{"formula": "InGaAlSb3", "sg": "Imm2", "case": "neutral native antimony interstitial, 30-atom cell", "xc": "DFT (PBEsol)", "theoretical energy separation between the highest filled and lowest empty states [eV]": 0.000}
{"formula": "Zn6S5Se", "sg": "P3m1", "case": "phosphorus incorporated on the sulfur sublattice (site 5 of 5), 1 in 20", "xc": "HSEsol", "theoretical energy separation between the highest filled and lowest empty states [eV]": 0.000}
{"formula": "Mg2ZnO3", "sg": "P-3m1", "case": "gold incorporated on the zinc sublattice, 1 in 4", "xc": "HSE06 hybrid DFT", "theoretical energy separation between the highest filled and lowest empty states [eV]": 1.870, "total magnetic moment per cell [μ_B]": 1, "maximum site-projected spin moment [μ_B]": 0.532}
{"formula": "rock-salt PbSe", "sg": "Fm-3m", "case": "Bi substituting for Pb, 12.5% Bi", "xc": "rVV10", "theoretical energy separation between the highest filled and lowest empty states [eV]": 0.000}
{"formula": "ordered Sn0.125Si0.875", "sg": "P-43m", "case": "boron incorporated on the silicon sublattice (next to 4 Si), 1 in 28", "xc": "DFT (PBE)", "theoretical energy separation between the highest filled and lowest empty states [eV]": 0.000}
{"formula": "ordered Zr0.25Ti0.75O2", "sg": "Pm", "case": "niobium incorporated on the titanium sublattice (site 3 of 3), 1 in 6", "xc": "HSE06 hybrid DFT", "theoretical energy separation between the highest filled and lowest empty states [eV]": 0.000}
{"formula": "SnGeSiN4", "sg": "Pm", "case": "bismuth incorporated on the tin sublattice (site 1 of 2), 1 in 4", "xc": "r2SCAN meta-GGA", "theoretical energy separation between the highest filled and lowest empty states [eV]": 0.000}
{"formula": "Sn4S5Se2Te", "sg": "Cm", "xc": "PBE+D3(BJ)", "theoretical energy separation between the highest filled and lowest empty states [eV]": 0.193}
{"formula": "HfTe5", "sg": "Cmcm", "case": "neutral missing tellurium atom (next to 1 Hf and 5 Te), 36-atom cell", "xc": "HSE06 hybrid DFT", "remark": "doubtful: the step to a band edge, which was taken from another method's bands, may not hold here", "theoretical energy separation between the highest filled and lowest empty states [eV]": 0.000}
{"formula": "GeS", "sg": "R3m", "case": "neutral H interstitial, 32-atom cell", "xc": "WC", "theoretical energy separation between the highest filled and lowest empty states [eV]": 0.000}
{"formula": "K2SnGeSb2", "sg": "P3m1", "case": "indium incorporated on the tin sublattice (site 1 of 2), 1 in 8", "xc": "PBE0", "remark": "doubtful", "theoretical energy separation between the highest filled and lowest empty states [eV]": 0.000, "total magnetic moment per cell [μ_B]": 0.500, "maximum site-projected spin moment [μ_B]": 0.075}
{"formula": "geikielite (MgTiO3)", "case": "phosphorus incorporated on the oxygen sublattice, 16.7% P", "xc": "HSE06 hybrid DFT", "theoretical energy separation between the highest filled and lowest empty states [eV]": 1.530, "total magnetic moment per cell [μ_B]": 1, "maximum site-projected spin moment [μ_B]": 0.376}
{"formula": "Y2Se2HI", "sg": "Pmm2", "case": "sulfur incorporated on the selenium sublattice (10-fold site), 1 in 8", "xc": "DFT-LDA", "theoretical energy separation between the highest filled and lowest empty states [eV]": 0.096}
{"formula": "CuPt-ordered Ga2PAs", "sg": "R3m", "case": "neutral P-on-Ga antisite (next to 1 Ga and 3 P), 28-atom cell", "xc": "DFT (PBE)", "theoretical energy separation between the highest filled and lowest empty states [eV]": 0.192}
{"formula": "ordered InAs0.5P0.5", "sg": "P-4m2", "xc": "vdW-DF-cx", "theoretical energy separation between the highest filled and lowest empty states [eV]": 0.186}
{"formula": "In2GaAlP4", "sg": "P3m1", "case": "lead incorporated on the gallium sublattice, 1 in 4", "xc": "HSE03", "remark": "doubtful: the step to a band edge, which was taken from another method's bands, may not hold here", "theoretical energy separation between the highest filled and lowest empty states [eV]": 0.000}